With DFT-r2SCAN, we obtain for La8Ag2Sn [C2/m] an energy width ΔE of the hyperbolic window of 0.00 eV and a mean interband ε″ (800–2500 nm) of 52.

With DFT-r2SCAN, we obtain for ordered Mg$_{0.25}$Zn$_{0.75}$Ag [Pmm2] an energy width ΔE of the hyperbolic window of 0.00 eV and a mean interband ε″ (800–2500 nm) of 21.

With DFT-r2SCAN, we obtain for La2Sn3 [P4/mbm] an energy width ΔE of the hyperbolic window of 0.00 eV and a mean interband ε″ (800–2500 nm) of 37.

Calculations on Ni2PdAl2 [P4/mbm] with DFT-r2SCAN yield an energy width ΔE of the hyperbolic window of 0.00 eV and a mean interband ε″ (800–2500 nm) of 27.